*Ru(CH3CH) → *Ru + *CH3CH on Ru(0001) was studied in optB88-vdW//rev-vdW-DF2 (remark: the same calculation in rev-vdW-DF2 missed its lab check), where its activation barrier relative to the adsorbed reactant equals 0.39 eV.
Within RPBE//rev-vdW-DF2, the reaction H2* → 2 H* on Ni-terminated δ-Ni2Si(100) (axes b < a < c) is found to have an activation barrier relative to the adsorbed reactant of 0.48 eV and an ETS − E(gas-phase reactant) of 0.10 eV.